orthorhombic ScBN$_2$ in Pna2$_1$, orthorhombic by PBE => hole effective mass m$_h$* harmonically averaged over directions 1.058 m_0
Ga4SeS3 in P3m1, +2.4% biaxial strain in the (0001) plane by PBE+D3(BJ) => hole effective mass m$_h$* harmonically averaged over directions 0.284 m_0, direction-averaged in-plane stress σ$_{ip}$ (positive for tension) 2.766 GPa
trigonal Zn$_3$SSe$_2$ in P3m1, trigonal, -0.5% uniaxial strain along [1-100] by PBEsol => hole effective mass m$_h$* harmonically averaged over directions 0.259 m_0, E(ε) − E(0) 0.168 meV per atom, uniaxial stress (tension positive) -0.416 GPa
Sc3InN4 in R-3m, +0.8% uniaxial strain along [0001] by WC => hole effective mass m$_h$* harmonically averaged over directions 0.399 m_0